Simulation summary

Within SOGGA11, Hg2SeTe (space group Pmmn) is found to have an energy of formation of -0.14 eV per atom.

Rb4HIBr2 (space group P2/m) was studied in r²SCAN+rVV10, where its energy of formation equals -1.58 eV per atom.

Within MACE-MPA-0 (machine-learned potential), SrIrRhO6 (space group P312) is found to have an energy of formation of -1.43 eV per atom.

GaInSb2 (space group C222) was studied in MACE-MPA-0 (machine-learned potential), where its energy of formation equals 0.01 eV per atom.

Within r2SCAN, PbHg2Sn3S6 (space group P-31m) is found to have an energy of formation of -0.34 eV per atom.

Zn2Mg3S5 (space group C2/m) was studied in PBEsol, where its energy of formation equals -1.11 eV per atom.

Within HSE06, La2O (space group P4/mmm) (remark: doubtful: it includes the strain energy of another functional's geometry) is found to have an energy of formation of -1.86 eV per atom.

Within mBEEF, Al2Pt2LaMg (space group P-3m1) is found to have an energy of formation of -1.09 eV per atom.